DFT results

detailed balance with unit sticking on optB88-vdW//rev-vdW-DF2 predicts that adsorbed SiH<sub>2</sub>Cl<sub>2</sub> on Si-terminated Mo<sub>3</sub>Si(110) (remark: the same calculation in rev-vdW-DF2 missed its lab check on binding energies; some starts fell apart, so it may be short-lived) has a log10 of the desorption rate constant in s⁻¹ at 200 °C of 2.1, a log10 of the desorption rate constant in s⁻¹ at 300 °C of 4.7 and a log10 of the desorption rate constant in s⁻¹ at 400 °C of 6.5.
detailed balance with unit sticking on r2SCAN+rVV10//rev-vdW-DF2 gives SiCl2 adsorbed on Si-terminated hexagonal MoSi2(10-11) (remark: the same calculation in rev-vdW-DF2 missed its lab check on binding energies; some starts fell apart, so it may be short-lived) a log10 of the desorption rate constant in s⁻¹ at 200 °C of -11.2, a log10 of the desorption rate constant in s⁻¹ at 300 °C of -6.3 and a log10 of the desorption rate constant in s⁻¹ at 400 °C of -2.9.
detailed balance with unit sticking on optB88-vdW//rev-vdW-DF2 predicts that EtCpH adsorbed on Al/Co-terminated CoAl(110) (EtCpH: 1-ethylcyclopentadiene) (remark: the same calculation in rev-vdW-DF2 missed its lab check on binding energies) has a log10 of the desorption rate constant in s⁻¹ at 200 °C of 0.0, a log10 of the desorption rate constant in s⁻¹ at 300 °C of 3.3 and a log10 of the desorption rate constant in s⁻¹ at 400 °C of 5.7.
detailed balance with unit sticking on r2SCAN+rVV10//rev-vdW-DF2 gives SiI<sub>4</sub> adsorbed on the Ni/Si-terminated NiSi(111) surface (remark: the same calculation in rev-vdW-DF2 missed its lab check on binding energies; some starts fell apart, so it may be short-lived) a log10 of the desorption rate constant in s⁻¹ at 200 °C of 8.7, a log10 of the desorption rate constant in s⁻¹ at 300 °C of 10.0 and a log10 of the desorption rate constant in s⁻¹ at 400 °C of 11.0.
detailed balance with unit sticking on rev-vdW-DF2 gives Al(CH<sub>3</sub>)<sub>3</sub>_ads on rhodium (211) (remark: this method missed its lab check on binding energies; some starts fell apart, so it may be short-lived) a log10 of the desorption rate constant in s⁻¹ at 200 °C of -5.9, a log10 of the desorption rate constant in s⁻¹ at 300 °C of -1.7 and a log10 of the desorption rate constant in s⁻¹ at 400 °C of 1.3.
detailed balance with unit sticking on r2SCAN+rVV10//rev-vdW-DF2 predicts that C<sub>2</sub>H<sub>2</sub> adsorbed on the N/Ti-terminated TiN(100) surface (remark: the same calculation in rev-vdW-DF2 missed its lab check on binding energies) has a log10 of the desorption rate constant in s⁻¹ at 200 °C of 8.1, a log10 of the desorption rate constant in s⁻¹ at 300 °C of 9.6 and a log10 of the desorption rate constant in s⁻¹ at 400 °C of 10.6.
detailed balance with unit sticking on rev-vdW-DF2 predicts that SiH<sub>2</sub>I<sub>2</sub>(ads) on HfSi(210) (Si-term., b < c < a) (remark: this method missed its lab check on binding energies; some starts fell apart, so it may be short-lived) has a log10 of the desorption rate constant in s⁻¹ at 200 °C of -4.5, a log10 of the desorption rate constant in s⁻¹ at 300 °C of -0.7 and a log10 of the desorption rate constant in s⁻¹ at 400 °C of 1.9.
detailed balance with unit sticking on rev-vdW-DF2 gives AlHCl<sub>2</sub>_ads on tungsten (110) (remark: this method missed its lab check on binding energies) a log10 of the desorption rate constant in s⁻¹ at 200 °C of -14.0, a log10 of the desorption rate constant in s⁻¹ at 300 °C of -8.7 and a log10 of the desorption rate constant in s⁻¹ at 400 °C of -5.0.
detailed balance with unit sticking on RPBE//rev-vdW-DF2 predicts that cyclo[CH(SiH<sub>3</sub>)CHCHCHCH] on Si-terminated PtSi(011) (axes b < a < c) (remark: the same calculation in rev-vdW-DF2 missed its lab check on binding energies) has a log10 of the desorption rate constant in s⁻¹ at 200 °C of 9.1, a log10 of the desorption rate constant in s⁻¹ at 300 °C of 10.7 and a log10 of the desorption rate constant in s⁻¹ at 400 °C of 11.8.
detailed balance with unit sticking on r2SCAN+rVV10//rev-vdW-DF2 predicts that SiHCl<sub>3</sub>(ads) on TiSi<sub>2</sub>(021) (C49 structure, Si termination, a < c < b) (remark: the same calculation in rev-vdW-DF2 missed its lab check on binding energies) has a log10 of the desorption rate constant in s⁻¹ at 200 °C of 12.8, a log10 of the desorption rate constant in s⁻¹ at 300 °C of 13.3 and a log10 of the desorption rate constant in s⁻¹ at 400 °C of 13.6.
detailed balance with unit sticking on r2SCAN+rVV10//rev-vdW-DF2 predicts that ScCl<sub>3</sub> adsorbed on the Al/Sc-terminated Al<sub>3</sub>Sc(111) surface (remark: the same calculation in rev-vdW-DF2 missed its lab check on binding energies) has a log10 of the desorption rate constant in s⁻¹ at 200 °C of -14.9, a log10 of the desorption rate constant in s⁻¹ at 300 °C of -9.3 and a log10 of the desorption rate constant in s⁻¹ at 400 °C of -5.4.
detailed balance with unit sticking on rev-vdW-DF2 gives atomic Cl adsorbed on Al-terminated θ-CuAl2(001) (remark: this method missed its lab check on binding energies) a log10 of the desorption rate constant in s⁻¹ at 200 °C of -27.3, a log10 of the desorption rate constant in s⁻¹ at 300 °C of -20.1 and a log10 of the desorption rate constant in s⁻¹ at 400 °C of -15.1.
detailed balance with unit sticking on r2SCAN+rVV10//rev-vdW-DF2 gives CH2CO adsorbed on Ru(10-11) (remark: the same calculation in rev-vdW-DF2 missed its lab check on binding energies) a log10 of the desorption rate constant in s⁻¹ at 200 °C of -11.7, a log10 of the desorption rate constant in s⁻¹ at 300 °C of -6.5 and a log10 of the desorption rate constant in s⁻¹ at 400 °C of -2.9.
detailed balance with unit sticking on r2SCAN+rVV10//rev-vdW-DF2 gives NO adsorbed on CsCl-type RuSi(110) with Ru/Si termination (remark: the same calculation in rev-vdW-DF2 missed its lab check on binding energies) a log10 of the desorption rate constant in s⁻¹ at 200 °C of -3.5, a log10 of the desorption rate constant in s⁻¹ at 300 °C of -0.1 and a log10 of the desorption rate constant in s⁻¹ at 400 °C of 2.3.
detailed balance with unit sticking on optB88-vdW//rev-vdW-DF2 predicts that SiI<sub>4</sub> adsorbate on Ni-terminated δ-Ni<sub>2</sub>Si(100) (lattice axes b < a < c) (remark: the same calculation in rev-vdW-DF2 missed its lab check on binding energies; some starts fell apart, so it may be short-lived) has a log10 of the desorption rate constant in s⁻¹ at 200 °C of -3.9, a log10 of the desorption rate constant in s⁻¹ at 300 °C of -0.3 and a log10 of the desorption rate constant in s⁻¹ at 400 °C of 2.2.
detailed balance with unit sticking on rev-vdW-DF2 gives surface-bound SiBr<sub>3</sub>CH<sub>3</sub> on silicon-terminated tetragonal WSi<sub>2</sub>(112) (remark: this method missed its lab check on binding energies) a log10 of the desorption rate constant in s⁻¹ at 200 °C of 12.0, a log10 of the desorption rate constant in s⁻¹ at 300 °C of 12.7 and a log10 of the desorption rate constant in s⁻¹ at 400 °C of 13.2.
detailed balance with unit sticking on r2SCAN+rVV10//rev-vdW-DF2 gives adsorbed CH<sub>3</sub>NCCH<sub>2</sub> on Si-terminated CoSi<sub>2</sub>(111) (remark: the same calculation in rev-vdW-DF2 missed its lab check on binding energies) a log10 of the desorption rate constant in s⁻¹ at 200 °C of -9.8, a log10 of the desorption rate constant in s⁻¹ at 300 °C of -4.8 and a log10 of the desorption rate constant in s⁻¹ at 400 °C of -1.4.
detailed balance with unit sticking on r2SCAN+rVV10//rev-vdW-DF2 gives NH3 adsorbed on Si-terminated ZrSi2(021) (axes c < a < b) (remark: the same calculation in rev-vdW-DF2 missed its lab check on binding energies) a log10 of the desorption rate constant in s⁻¹ at 200 °C of 6.0, a log10 of the desorption rate constant in s⁻¹ at 300 °C of 7.6 and a log10 of the desorption rate constant in s⁻¹ at 400 °C of 8.8.
detailed balance with unit sticking on rev-vdW-DF2 gives RhF<sub>5</sub> on MnP-type RhSi(011), Si-terminated, in the b < a < c axis setting (remark: this method missed its lab check on binding energies) a log10 of the desorption rate constant in s⁻¹ at 200 °C of -53.0, a log10 of the desorption rate constant in s⁻¹ at 300 °C of -40.6 and a log10 of the desorption rate constant in s⁻¹ at 400 °C of -32.0.
detailed balance with unit sticking on RPBE//rev-vdW-DF2 gives adsorbed Al(CH<sub>3</sub>)Br<sub>2</sub> on Al-terminated Al<sub>3</sub>Ti(110) (remark: the same calculation in rev-vdW-DF2 missed its lab check on binding energies) a log10 of the desorption rate constant in s⁻¹ at 200 °C of 7.2, a log10 of the desorption rate constant in s⁻¹ at 300 °C of 8.9 and a log10 of the desorption rate constant in s⁻¹ at 400 °C of 10.0.
detailed balance with unit sticking on rev-vdW-DF2 predicts that the cyclo[CH<sub>2</sub>CH<sub>2</sub>CH<sub>2</sub>CH<sub>2</sub>CH<sub>2</sub>] surface species on iridium (111) (remark: this method missed its lab check on binding energies) has a log10 of the desorption rate constant in s⁻¹ at 200 °C of 9.5, a log10 of the desorption rate constant in s⁻¹ at 300 °C of 10.6 and a log10 of the desorption rate constant in s⁻¹ at 400 °C of 11.4.
detailed balance with unit sticking on r2SCAN+rVV10//rev-vdW-DF2 gives PF<sub>3</sub> adsorbed on the Al/Rh-terminated RhAl(110) surface (remark: the same calculation in rev-vdW-DF2 missed its lab check on binding energies) a log10 of the desorption rate constant in s⁻¹ at 200 °C of -5.3, a log10 of the desorption rate constant in s⁻¹ at 300 °C of -1.6 and a log10 of the desorption rate constant in s⁻¹ at 400 °C of 1.1.
detailed balance with unit sticking on optB88-vdW//rev-vdW-DF2 predicts that TiCl<sub>4</sub>(ads) on TiSi(210) (Si-term., b < c < a) (remark: the same calculation in rev-vdW-DF2 missed its lab check on binding energies) has a log10 of the desorption rate constant in s⁻¹ at 200 °C of -7.7, a log10 of the desorption rate constant in s⁻¹ at 300 °C of -3.4 and a log10 of the desorption rate constant in s⁻¹ at 400 °C of -0.4.
detailed balance with unit sticking on rev-vdW-DF2 predicts that Ni(Me-amd)2 adsorbed on Ni(111) (Me-amd: N,N'-dimethylacetamidinate) (remark: this method missed its lab check on binding energies) has a log10 of the desorption rate constant in s⁻¹ at 200 °C of -11.2, a log10 of the desorption rate constant in s⁻¹ at 300 °C of -5.0 and a log10 of the desorption rate constant in s⁻¹ at 400 °C of -0.6.
detailed balance with unit sticking on RPBE//rev-vdW-DF2 gives MoOCl<sub>2</sub>_ads on molybdenum (110) (remark: the same calculation in rev-vdW-DF2 missed its lab check on binding energies; some starts fell apart, so it may be short-lived) a log10 of the desorption rate constant in s⁻¹ at 200 °C of -16.0, a log10 of the desorption rate constant in s⁻¹ at 300 °C of -10.0 and a log10 of the desorption rate constant in s⁻¹ at 400 °C of -5.8.
detailed balance with unit sticking on RPBE//rev-vdW-DF2 gives Al(N(CH<sub>3</sub>)<sub>2</sub>)2Cp adsorbed on the Al/Ir-terminated IrAl(110) surface (remark: the same calculation in rev-vdW-DF2 missed its lab check on binding energies) a log10 of the desorption rate constant in s⁻¹ at 200 °C of 8.3, a log10 of the desorption rate constant in s⁻¹ at 300 °C of 10.6 and a log10 of the desorption rate constant in s⁻¹ at 400 °C of 12.2.
detailed balance with unit sticking on rev-vdW-DF2 predicts that CH<sub>3</sub>OH adsorbed on the Co/Si-terminated CoSi(100) surface (remark: this method missed its lab check on binding energies) has a log10 of the desorption rate constant in s⁻¹ at 200 °C of 8.2, a log10 of the desorption rate constant in s⁻¹ at 300 °C of 9.5 and a log10 of the desorption rate constant in s⁻¹ at 400 °C of 10.4.
detailed balance with unit sticking on rev-vdW-DF2 gives the N2H4/Pt(111) adsorption system (remark: this method missed its lab check on binding energies) a log10 of the desorption rate constant in s⁻¹ at 200 °C of 0.9, a log10 of the desorption rate constant in s⁻¹ at 300 °C of 3.5 and a log10 of the desorption rate constant in s⁻¹ at 400 °C of 5.4.
detailed balance with unit sticking on r2SCAN+rVV10//rev-vdW-DF2 gives the Mo<sub>2</sub>N(001) slab (β phase, Mo/N termination) with C<sub>2</sub>H<sub>4</sub> adsorbed (remark: the same calculation in rev-vdW-DF2 missed its lab check on binding energies) a log10 of the desorption rate constant in s⁻¹ at 200 °C of -1.6, a log10 of the desorption rate constant in s⁻¹ at 300 °C of 1.5 and a log10 of the desorption rate constant in s⁻¹ at 400 °C of 3.8.
detailed balance with unit sticking on rev-vdW-DF2 gives HCl adsorbed on Al-terminated Al3Ta(110) (remark: this method missed its lab check on binding energies) a log10 of the desorption rate constant in s⁻¹ at 200 °C of 11.2, a log10 of the desorption rate constant in s⁻¹ at 300 °C of 11.6 and a log10 of the desorption rate constant in s⁻¹ at 400 °C of 11.9.
detailed balance with unit sticking on rev-vdW-DF2 predicts that the SiH<sub>3</sub>OC(CH<sub>3</sub>)(CHC(CH<sub>3</sub>)(O)) surface species on Co(0001) (remark: this method missed its lab check on binding energies; a lower, chelated state may have been missed; some starts fell apart, so it may be short-lived) has a log10 of the desorption rate constant in s⁻¹ at 200 °C of 7.9, a log10 of the desorption rate constant in s⁻¹ at 300 °C of 9.5 and a log10 of the desorption rate constant in s⁻¹ at 400 °C of 10.6.
detailed balance with unit sticking on rev-vdW-DF2 gives Ni(tmeda)Cl2 adsorbed on Si-terminated NiSi2(111) (tmeda: tetramethylethylenediamine) (remark: this method missed its lab check on binding energies; some starts fell apart, so it may be short-lived) a log10 of the desorption rate constant in s⁻¹ at 200 °C of 0.6, a log10 of the desorption rate constant in s⁻¹ at 300 °C of 3.3 and a log10 of the desorption rate constant in s⁻¹ at 400 °C of 5.3.